{"formula": "(OH + H)/Si(100)-(2×1) (one pair per dimer, all OH on one side of the row)", "case": "surface Si atom (bonded to O and 2 Si, and to Cl of the adsorbate; 1.5 Å below the adsorbate-free surface's top heavy atom) beside reacted GeCl4 (split into Cl3Ge (on Si) and Cl (on Si)), θ = 0.85 nm⁻²", "xc": "r2SCAN ΔSCF on r2SCAN+rVV10 geometries", "remark": "its lab check passed, but had no case like this; the surface is metastable, as it has a lower form; includes a rearrangement of the slab; other products may be lower", "E_B(Si 2p3/2) (adsorbate-free surface E_vac = 0, calibrated to one experimental line) [eV]": 105.30, "XPS chemical shift of Si 2p3/2 from the substrate component [eV]": 1.73, "Si 2p3/2 BE shift from the substrate line (initial-state part only) [eV]": 1.11, "final-state contribution to the Si 2p3/2 core-level shift relative to the substrate peak [eV]": 0.62}
{"formula": "IrAl", "sg": "Pm-3m", "case": "vacancy-assisted iron migration, substituting for Ir, as a complex with a vacant Ir site", "xc": "DFT-r2SCAN", "remark": "not checked against measurements; the ideal crystal is unstable in this method; may not be converged with the cell's size", "solute–vacancy binding energy (positive = attractive) [eV]": -0.20}
{"formula": "amorphous gallium zinc oxide with an atomic Ga:Zn ratio of 1:5", "case": "O atom (bonded to 1 Ga and 3 Zn; to 1 Ga and 2 Zn without the defect; 2.70 Å from the defect) at interstitial H (charge -1; as H on metal; nearest metals Zn at 1.7 Å, Zn at 2.0 Å, Zn at 2.4 Å, Zn at 2.5 Å and Zn at 2.9 Å)", "xc": "DFT-r2SCAN", "remark": "not checked against measurements; a learned potential made the glass; usually not the lowest form at this charge; without the cell's charged background, about 0.2 eV higher per unit of positive charge; with the core hole its sign may differ", "initial-state O 1s core-level shift (CLS) from the mean O binding energy in the defect-free film [eV]": 0.08, "initial-state oxygen 1s core-electron binding energy minus that of the same atom without the defect [eV]": 0.11}
{"formula": "Sn diffusion along the Σ11 (113)[1-10] symmetric tilt grain boundary in fcc Ir", "xc": "DFT-r2SCAN", "remark": "this method missed its lab check", "energy of the segregated solute minus that at its most stable site in bulk Ir [eV]": -0.45}
{"formula": "gas-phase dissociative ionization e⁻ + Ti(NMe2)3(OSiH3) → Ti(NMe2)3⁺ + SiH3O + 2 e⁻", "xc": "r2SCAN-D4//ωB97X-D3(BJ)", "remark": "not checked against measurements", "E_th (thermochemical, 0 K) [eV]": 10.78}
{"formula": "homogeneous gas-phase step Al(N(CH3)2)3 + Br ⟶ HBr + Al(CH3NCH2)(N(CH3)2)2", "xc": "collision-limit rate theory on PW6B95-D3(BJ)//ωB97X-D3(BJ)", "remark": "no saddle was found, and the real rate may be far lower; the pair may be trapped as a complex", "upper bound on log10 k_HPL at 100 °C (k in cm³/molecule/s)": -9.6, "upper bound on log10 k_HPL at 200 °C (k in cm³/molecule/s)": -9.5, "upper bound on log10 k_HPL at 300 °C (k in cm³/molecule/s)": -9.4, "upper bound on log10 k_HPL at 400 °C (k in cm³/molecule/s)": -9.4}
{"formula": "A-type lanthana", "case": "nitrogen-for-oxygen substitution, total spin moment of 1 μB in the +6 charge state and 0 μB in the +5 charge state, with a metastable structure in the +5 charge state", "xc": "DFT-HSE06", "remark": "it has rearranged away from the named sites; one charge is never the lowest (negative U); an unsure charge correction", "ΔQ in the one-dimensional configuration coordinate diagram (+6/+5) [amu^½ Å]": 3.25, "largest atomic displacement between the +6 and +5 charge states [Å]": 0.16}
{"formula": "AP-stacked CdI2-type ZnBr2 bilayer in the AbC AcB registry", "case": "stacking written from the bottom layer up, anion sites capitalized", "xc": "rev-vdW-DF2 with spin-orbit coupling", "remark": "not checked against measurements", "VBM at Γ relative to the vacuum level above [eV]": -6.973, "fraction of the VBM probability density in layer 1 from the bottom [%]": 57, "fraction of the VBM probability density in layer 2 from the bottom [%]": 43, "Γ-valley conduction band edge E_c relative to the vacuum level on the upper side [eV]": -3.884, "share of the CBM partial charge density in layer 1 from the bottom [%]": 50, "share of the CBM partial charge density in layer 2 from the bottom [%]": 50}
{"formula": "elementary step CH3OH* → CH3O* + H* on CH3-covered Ru(0001) with 5.9 preadsorbed CH3 per nm²", "case": "1.02 nm² surface supercell", "xc": "harmonic transition-state theory on rev-vdW-DF2", "remark": "this method missed its lab check on clean surfaces' barriers", "log10(k_f/s⁻¹) at 200 °C": 9.4, "log10(k_f/s⁻¹) at 300 °C": 10.1, "log10(k_f/s⁻¹) at 400 °C": 10.5, "300 °C reverse rate constant per site at unit coverages, log10(k/s⁻¹)": 4.3}
{"formula": "reaction MoCp(CO)2* → Mo(CO)2* + (Cp)* on Mo(110) precovered with 11.4 O per nm²", "case": "1.75 nm² surface supercell", "xc": "harmonic transition-state theory on r2SCAN+rVV10//rev-vdW-DF2", "remark": "the same calculation in rev-vdW-DF2 missed its lab check on clean surfaces' barriers; the layer rearranges into a higher form than its reference, and a lower one may exist; the layer has a lower arrangement that the search missed; the barrier may be far too high, as the path may not begin at the reactant's lowest pose; the surface itself rearranges; the saddle is mainly another motion than the bond's breaking", "300 °C reverse rate constant per site at unit coverages, log10(k/s⁻¹)": -0.9}
{"formula": "SiO2(101) (α-cristobalite, 4.9 single silanols/nm²)", "case": "reaction Sn-O-H* + ZnEt2 → Sn-O-ZnEt* + C2H6 (next cycle's ligand exchange; following O-H* + SnCl4 → O-SnCl3* + HCl and then O-SnCl3* + H2O → O-SnCl2(OH)* + HCl and then O-SnCl2(OH)* + H2O → O-SnCl(OH)2* + HCl and then O-SnCl(OH)2* + H2O → O-Sn(OH)3* + HCl; the grafted Sn is bonded to one O and one OH of the surface), 1.63 nm² surface cell", "xc": "rev-vdW-DF2//r2SCAN+rVV10", "remark": "not checked against measurements; the starting surface has a lower form", "energy of adsorption of the unreacted species (exothermic taken as negative) [eV]": -0.66, "reaction energy after byproduct desorption, relative to the separated reactants [eV]": -1.34, "ΔE from infinitely separated reactants to infinitely separated products for the best of the sites tested [eV]": -1.47, "energy of reaction with all products still adsorbed, relative to the isolated reactants [eV]": -1.59, "desorption energy of the gas-phase product [eV]": 0.24}
{"formula": "amorphous multicomponent oxide with In, Ga and Zn cations in a mole ratio of 1:4:1", "case": "O atom (neighbours Ga at 1.83 Å (which has 4 O), Zn at 1.95 Å (4 O), Ga at 1.96 Å (3 O); 2.96 Å from the defect) at an O vacancy with one H 2.0 Å away (charge -1; as H on metal; the missing O was bonded to 1 In and 2 Ga; the metals nearest to the vacant site are Ga at 1.5 Å, In at 1.6 Å, Ga at 2.3 Å, Ga at 3.3 Å and Zn at 3.6 Å)", "xc": "HSE06 ΔSCF on r2SCAN geometries", "remark": "not checked against measurements; a learned potential made the glass; metals trap two of the electrons, and in HSE06 such forms are almost never as stable as charge +1; without the cell's charged background, about 0.2 eV higher per unit of positive charge", "E_B(O 1s) − ⟨E_B(O 1s, defect-free film)⟩ [eV]": 0.26}
{"formula": "h-boron nitride", "case": "magnesium-for-boron substitution, overall spin moment 2 μB when the defect charge is +1, 1 μB when it is 0", "xc": "DFT-r2SCAN", "remark": "it has rearranged away from the named sites; this method missed its lab check", "E(0/+) - E_VBM [eV]": 0.57, "E_CBM - E(0/+) [eV]": 4.21}
{"formula": "4H-silicon carbide", "case": "rhenium-for-silicon substitution, 4H polytype, charge +2, spin 1/2, on the quasi-cubic site of Si, about C1 symmetry, nucleus: Si with 4 C at 1.87 to 1.94 Å, 3.18 Å from the atom with the most spin", "xc": "DD-PBE0 on HSE06 geometries", "remark": "the isotropic part lacks core polarization", "²⁹Si Fermi contact term [MHz]": -28.9, "²⁹Si dipolar hyperfine coupling T (A∥ = a_iso + 2T) [MHz]": -2.93}
{"formula": "LaCl3 surface with (10-10) orientation", "case": "reaction La(N2H4)* + N2H4(g) → La(N2H4)2* at a top La atom (originally bonded to 8 Cl), surface unit cell of 1.96 nm²", "xc": "HSE06-D3(BJ)//r2SCAN+rVV10", "remark": "not checked against measurements; a state may be metastable", "reaction energy ΔE for taking up the ligand [eV]": -0.76}
{"formula": "nickel segregated at the Mo(110)∥N-terminated wz-AlN(000-1) coincidence interface", "case": "on the most open Mo position, 1 solute per 0.84 nm², 6:5 surface-cell ratio, 19.5° in-plane rotation, AlN under 1.4% and -0.6% strain", "xc": "DFT-r2SCAN", "remark": "not checked against measurements; an idealized interface, with no sites tried inside the AlN", "energy change on moving the solute from a substitutional site in bulk Mo to the segregation site [eV]": -0.09}
{"formula": "NiAl", "sg": "Pm-3m", "case": "Sb on Ni's site, rich limits set by the pure elements or spontaneous vacancies, ignoring other compounds", "xc": "RPBE on r2SCAN geometries", "remark": "not checked against measurements; may not be converged with the cell's size", "dissolution energy of Sb from bulk Sb (Ni-rich) [eV]": 3.87, "dissolution energy of Sb from bulk Sb (Al-rich) [eV]": 2.83}
{"formula": "beta-silicon nitride", "sg": "P6_3/m", "case": "niobium-for-silicon substitution, charge 0, spin 1/2, about Cs symmetry, nucleus: Si with 4 N at 1.69 to 1.77 Å, 2.97 Å from the atom with the most spin", "xc": "DD-PBE0 on HSE06 geometries", "remark": "the isotropic part lacks core polarization", "²⁹Si Fermi contact term [MHz]": -42.8, "²⁹Si dipolar hyperfine coupling T (A∥ = a_iso + 2T) [MHz]": -1.51}
{"formula": "gaseous Hf(OEt)", "case": "name: ethoxohafnium", "xc": "G0W0@ωB97X-D3(BJ)//ωB97X-D3(BJ)", "remark": "not checked against measurements", "IE of occupied level 7, numbered from the top with degenerate levels merged [eV]": 16.2, "IE of occupied level 8, numbered from the top with degenerate levels merged [eV]": 16.4, "IE of occupied level 9, numbered from the top with degenerate levels merged [eV]": 20.6, "IE of occupied level 10, numbered from the top with degenerate levels merged [eV]": 24.2, "IE of occupied level 11, numbered from the top with degenerate levels merged [eV]": 30.4, "IE of occupied level 12, numbered from the top with degenerate levels merged [eV]": 39.9}
{"formula": "amorphous indium gallium oxide with an atomic In:Ga ratio of 1:5", "case": "O atom (neighbours Ga at 1.93 Å (which has 4 O), Ga at 1.96 Å (4 O), Ga at 2.00 Å (5 O); 1.98 Å from the defect) at an O vacancy (charge +2; the missing O was bonded to 3 Ga; nearest metals Ga at 1.8 Å, Ga at 2.0 Å, Ga at 2.3 Å, Ga at 2.5 Å and Ga at 3.2 Å)", "xc": "HSE06 on r2SCAN geometries", "remark": "such values missed their lab check; a learned potential made the glass; includes a lasting rearrangement of the glass", "oxygen-17 quadrupolar coupling C_Q [MHz]": 4.90, "asymmetry parameter η of the electric field gradient tensor": 0.85}
{"formula": "post-reaction complex of the ligand exchange Ru(CH3)F4 + Al(CH3)3 → Ru(CH3)2F3 + Al(CH3)2F in the gas phase", "case": "quartet state", "xc": "PW6B95-D3(BJ)//ωB97X-D3(BJ)", "remark": "not checked against measurements", "ΔH(298 K) relative to separated reactants [kJ mol⁻¹]": -277.2}
{"formula": "conversion of aqueous [Pd(NO3)(H2O)3]⁺ and NO3⁻ into dissolved [Pd(NO3)2(H2O)2] plus H2O", "case": "ligand, in any protonation state: nitrate", "xc": "PBE0-D3(BJ)/SMD//B3LYP-D4 with no outer waters", "remark": "the same calculation in ωB97M-V/SMD missed its lab check; the method's mean absolute error on like measurements is 10.0 log units", "common logarithm of the equilibrium binding constant at 25 °C": 2.7}
{"formula": "β-Mo2N, clean (001) surface", "case": "ordered monolayer of the thiol C18H38S (R-SH → RS* + ½ H2, R = octadecyl), 3.69 molecules/nm², 2 per cell", "xc": "r2SCAN+rVV10 on rev-vdW-DF2 geometries", "remark": "not checked against measurements; r2SCAN+rVV10's magnetism here may be an artefact", "bare-surface work function Φ_0 [eV]": 3.80}
{"formula": "amorphous multicomponent oxide with In, Ga and Zn cations in a mole ratio of 1:3:2", "case": "O atom (neighbours Zn at 1.99 Å (which has 4 O), Zn at 2.03 Å (4 O), In at 2.11 Å (5 O), In at 2.12 Å (5 O); 2.42 Å from the defect) at interstitial H (charge -1; as H on metal; nearest metals Zn at 1.8 Å, In at 2.0 Å, Zn at 2.6 Å, Ga at 2.8 Å and Ga at 2.9 Å)", "xc": "DFT-r2SCAN", "remark": "not checked against measurements; a learned potential made the glass; usually not the lowest form at this charge; without the cell's charged background, about 0.2 eV higher per unit of positive charge; with the core hole its sign may differ", "initial-state O 1s core-level shift (CLS) from the mean O binding energy in the defect-free film [eV]": -0.54, "initial-state oxygen 1s core-electron binding energy minus that of the same atom without the defect [eV]": -0.71}
{"formula": "amorphous multicomponent oxide with In, Ga and Zn cations in a mole ratio of 1:2:1", "case": "O atom (bonded to 1 In, 2 Ga and 1 Zn; 3.01 Å from the defect) at an O vacancy (charge +2; the missing O was bonded to 1 In, 1 Ga and 1 Zn; nearest metals Ga at 1.9 Å, Zn at 2.1 Å, In at 3.0 Å, In at 3.1 Å and In at 3.4 Å)", "xc": "LAK on r2SCAN geometries", "remark": "such values missed their lab check; a learned potential made the glass; the structure isn't a minimum in HSE06; includes a lasting rearrangement of the glass; the sign means little, as η is near 1", "oxygen-17 quadrupolar coupling C_Q [MHz]": -2.57}
{"formula": "ordered Ga0.25Al0.75P", "sg": "P-43m", "case": "interstitial ruthenium atom, alloy with an ordered atomic arrangement", "xc": "DD-RSH-CAM", "remark": "a lower state may be missing; this method missed its lab check on levels", "luminescence band width at 300 K for capture of a hole by the defect with charge 0 [eV]": 0.29}
{"formula": "RhSi (rhodium silicide)", "sg": "Pnma", "case": "interstitial phosphorus atom, another low-energy configuration, substitutional P on the Si sublattice with the ejected Si left off-lattice, P with 6 Rh and 2 Si neighbors and 0.07 Å from the closest Si site of the perfect crystal", "xc": "r2SCAN+rVV10 on rescaled r2SCAN geometries", "remark": "not checked against measurements; the lowest interstitial has a host atom off its site, which may take a high barrier to reach", "energy above the r2SCAN ground-state configuration (P coordinated by 6 Rh and 2 Si, host Si displaced from its lattice position, ZPE not included) [eV]": 0.01}
{"formula": "monoclinic HfO2", "sg": "P21/c", "case": "Tc on Hf's site, charge +2, spin 1/2, about C1 symmetry, nucleus: O with 1 Tc at 1.98 Å and 2 Hf at 2.10 to 2.12 Å, 1.98 Å from the atom with the most spin", "xc": "DFT-HSE06", "¹⁷O isotropic hyperfine coupling constant [MHz]": -0.07, "electron–nuclear dipolar coupling constant T for ¹⁷O (A∥ = A_iso + 2T) [MHz]": -4.83, "¹⁷O C_Q [MHz]": -5.35, "η_Q": 0.31, "integrated spin magnetization in the atom's Voronoi volume [electrons]": 0.012, "p-orbital spin population in the atom's PAW sphere [electrons]": 0.002}
{"formula": "MgO (magnesia)", "case": "boron-for-magnesium substitution paired with a lithium-for-magnesium substitution, charge +1, spin 1/2, about Cs symmetry, nucleus: Li with 6 O at 1.99 to 2.26 Å and 1 B at 2.44 Å, part of the defect, 3.85 Å from the atom with the most spin", "xc": "DFT-HSE06", "remark": "HSE06, which gave the structure, may spread the hole too far", "smallest-magnitude principal value of the ⁷Li hyperfine tensor [MHz]": -0.54, "⁷Li principal hyperfine coupling constant of intermediate magnitude [MHz]": -0.57, "largest-magnitude principal value of the ⁷Li hyperfine tensor [MHz]": 0.79}
{"formula": "entrance-channel complex of the gas-phase SiH3N(CH3)2 + CH3C(O)OH → SiH3OC(CH3)(O) + HN(CH3)2 protolysis", "case": "multiplicity: singlet", "xc": "ωB97X-D3(BJ)", "d(Si–N) for the bond broken by the reaction [Å]": 1.74, "silicon-nitrogen bond order from Mayer analysis for the bond that the reaction breaks": 1.01, "d(H–O) for the bond broken by the reaction [Å]": 1.01, "hydrogen-oxygen bond order from Mayer analysis for the bond that the reaction breaks": 0.89, "Si-O bond distance (bond that forms during the reaction) [Å]": 3.66, "silicon-oxygen bond order from Mayer analysis for the bond that the reaction forms": 0.00}
{"formula": "P/1T-SnS2 monolayer (single adatom)", "xc": "HSE06+D3(BJ)//r2SCAN+rVV10", "remark": "not checked against measurements", "E_b of the adatom relative to the free atom (negative = bound) [eV]": -1.247}
{"formula": "AlN (aluminum nitride)", "case": "gallium-for-aluminum substitution paired with a nitrogen self-interstitial, charge +2, spin 1/2, about C1 symmetry, nucleus: N with 4 Al at 1.85 to 1.91 Å, 2.85 Å from the atom with the most spin", "xc": "r2SCAN on HSE06 geometries", "remark": "in a test radical the isotropic part was over 25% off the all-electron value", "isotropic ¹⁴N hfcc [MHz]": 5.18, "¹⁴N anisotropic hyperfine constant b (A∥ = a + 2b) [MHz]": 1.61}